First-principles data

α-germanium monotelluride / r2SCAN+rVV10 / theoretical density: 6.11 g/cc / decomposition energy (negative if stable): 24 meV per atom / cohesion energy: 3.31 eV per atom [measured: density 6.14 g/cm³, cohesive energy 589 kJ/mol (heats of formation)]
Pt₄Te₃I₄ (space group #2) / r2SCAN+rVV10 / total magnetic moment per atom: 0.00 μB per atom